CH3C(CH2)NH2(ads) on NiAl(100) with Al termination | RPBE//rev-vdW-DF2 (remark: the same calculation in rev-vdW-DF2 missed its lab check on binding energies) | harmonic free energy of adsorption at 10 Pa (200 °C) -0.15 eV | harmonic free energy of adsorption at 10 Pa (300 °C) 0.14 eV | harmonic free energy of adsorption at 10 Pa (400 °C) 0.44 eV
C2H2(ads) on Ni2Al3(10-11) with Al termination | RPBE//rev-vdW-DF2 (remark: the same calculation in rev-vdW-DF2 missed its lab check on binding energies) | harmonic free energy of adsorption at 10 Pa (200 °C) -1.04 eV | harmonic free energy of adsorption at 10 Pa (300 °C) -0.78 eV | harmonic free energy of adsorption at 10 Pa (400 °C) -0.52 eV
SiF2/MoSi2(110) (tetragonal phase, Mo/Si-terminated) | RPBE//rev-vdW-DF2 (remark: the same calculation in rev-vdW-DF2 missed its lab check on binding energies) | harmonic free energy of adsorption at 10 Pa (200 °C) -0.44 eV | harmonic free energy of adsorption at 10 Pa (300 °C) -0.19 eV | harmonic free energy of adsorption at 10 Pa (400 °C) 0.05 eV
MeCpH adsorbed on Hf/N-terminated HfN(100), MeCpH: 1-methylcyclopentadiene | r²SCAN+rVV10//rev-vdW-DF2 (remark: the same calculation in rev-vdW-DF2 missed its lab check on binding energies) | harmonic free energy of adsorption at 10 Pa (200 °C) -0.83 eV | harmonic free energy of adsorption at 10 Pa (300 °C) -0.54 eV | harmonic free energy of adsorption at 10 Pa (400 °C) -0.26 eV
HF on the (001) face of Al/Cu-terminated η2-CuAl in the b < c < a setting | RPBE//rev-vdW-DF2 (remark: the same calculation in rev-vdW-DF2 missed its lab check on binding energies) | harmonic free energy of adsorption at 10 Pa (200 °C) 0.86 eV | harmonic free energy of adsorption at 10 Pa (300 °C) 1.07 eV | harmonic free energy of adsorption at 10 Pa (400 °C) 1.28 eV
HMe-amd adsorbed on Al/Cu-terminated θ-CuAl2(101), HMe-amd: N,N'-dimethylacetamidine | optB88-vdW//rev-vdW-DF2 (remark: the same calculation in rev-vdW-DF2 missed its lab check on binding energies) | harmonic free energy of adsorption at 10 Pa (200 °C) -0.16 eV | harmonic free energy of adsorption at 10 Pa (300 °C) 0.12 eV | harmonic free energy of adsorption at 10 Pa (400 °C) 0.39 eV
cyclo[CH2CHCHCH2CHCHCHCH](ads) on Rh(100) | rev-vdW-DF2 (remark: this method missed its lab check on binding energies) | harmonic free energy of adsorption at 10 Pa (200 °C) -2.33 eV | harmonic free energy of adsorption at 10 Pa (300 °C) -2.02 eV | harmonic free energy of adsorption at 10 Pa (400 °C) -1.73 eV
SiH3Br/HfSi(210) (Si termination, lattice parameters b < c < a) | optB88-vdW//rev-vdW-DF2 (remark: the same calculation in rev-vdW-DF2 missed its lab check on binding energies; some starts fell apart, so it may be short-lived) | harmonic free energy of adsorption at 10 Pa (200 °C) -0.44 eV | harmonic free energy of adsorption at 10 Pa (300 °C) -0.19 eV | harmonic free energy of adsorption at 10 Pa (400 °C) 0.07 eV
Pt(CH3)3Cp adsorbed on Pt(111) | optB88-vdW//rev-vdW-DF2 (remark: the same calculation in rev-vdW-DF2 missed its lab check on binding energies) | harmonic free energy of adsorption at 10 Pa (200 °C) 0.11 eV | harmonic free energy of adsorption at 10 Pa (300 °C) 0.40 eV | harmonic free energy of adsorption at 10 Pa (400 °C) 0.68 eV
SiBr3N(CH3)2 adsorbed on a Si-terminated ZrSi2(021) slab (axes c < a < b) | r²SCAN+rVV10//rev-vdW-DF2 (remark: the same calculation in rev-vdW-DF2 missed its lab check on binding energies) | harmonic free energy of adsorption at 10 Pa (200 °C) 0.64 eV | harmonic free energy of adsorption at 10 Pa (300 °C) 0.93 eV | harmonic free energy of adsorption at 10 Pa (400 °C) 1.21 eV
Ir(C2H4)2(acac)/Ir(100), acac: acetylacetonate | r²SCAN+rVV10//rev-vdW-DF2 (remark: the same calculation in rev-vdW-DF2 missed its lab check on binding energies) | harmonic free energy of adsorption at 10 Pa (200 °C) -2.77 eV | harmonic free energy of adsorption at 10 Pa (300 °C) -2.44 eV | harmonic free energy of adsorption at 10 Pa (400 °C) -2.11 eV
adsorbed H2O on Al/Ru-terminated RuAl(110) | RPBE//rev-vdW-DF2 (remark: the same calculation in rev-vdW-DF2 missed its lab check on binding energies) | harmonic free energy of adsorption at 10 Pa (200 °C) 0.88 eV | harmonic free energy of adsorption at 10 Pa (300 °C) 1.08 eV | harmonic free energy of adsorption at 10 Pa (400 °C) 1.28 eV